Simulation summary

monoclinic ordered Hf0.5Ti0.5O2 in P21/m, no. 11, neutral missing Hf atom (v(Hf)), 24-site supercell
functional: PBE
remark: doubtful: the cells may be in different spin or electronic states, so their differences needn't come from the stated change
calculated widest band gap in the vicinity of the Fermi level: 2.217 eV
calculated electronic gap between occupied and empty levels: 0.000 eV
measured: Hf0.5Ti0.5O2 (orthorhombic, Pbcn): optical gap 3.42 eV (film, annealed, indirect allowed transition, XPS Hf:Ti 0.38:0.62, optical absorption)